Computed values

| compound | case | functional | remark | minimum energy thermochemically required for the reaction at 0 K [eV] |
|---|---|---|---|---|
| the gas-phase dissociative ionization e⁻ + ZnEt → Zn + C2H5⁺ + 2 e⁻ | - | CCSD(T)//ωB97X-D3(BJ) | not checked against measurements | 8.60 |
| the gas-phase dissociative electron attachment e⁻ + IrClBr3 → IrClBr2 + Br⁻ | - | CCSD(T)//ωB97X-D3(BJ) | not checked against measurements; a ground state's spin is unsure | -1.54 |
| gas-phase CO⁺ formation via e⁻ + Pt(CO)2(PF3) → Pt(CO)(PF3) + CO⁺ + 2e⁻ | - | B2GP-PLYP-D3(BJ)//ωB97X-D3(BJ) | not checked against measurements | 15.19 |
| gas-phase ion-pair formation e⁻ + NC4H8 → C4H7N⁺ (SMILES C1=NCCC1) + H⁻ + e⁻ | parent molecule: the neutral radical of the pyrrolidino ligand | r²SCAN-D4//ωB97X-D3(BJ) | not checked against measurements | 9.68 |
| gas-phase ion-pair formation e⁻ + nBu → 1-C4H8⁺ + H⁻ + e⁻ | parent molecule: butyl radical | CCSD(T)//ωB97X-D3(BJ) | not checked against measurements | 10.22 |
| the gas-phase dissociative electron attachment e⁻ + MoH2F2 → MoHF2 + H⁻ | - | PBE0-D3(BJ)//ωB97X-D3(BJ) | not checked against measurements; a ground state's spin is unsure | 1.91 |
| gas-phase electron-impact dissociative ionization SiF2(NH3) + e⁻ → F⁺ + SiF(NH3) + 2e⁻ | - | PBE0-D3(BJ)//ωB97X-D3(BJ) | not checked against measurements | 23.68 |
| gas-phase dissociative electron attachment e⁻ + GaMe3(C2H4) → GaMe3⁻ + C2H4 | - | PBE0-D3(BJ)//ωB97X-D3(BJ) | not checked against measurements | 0.35 |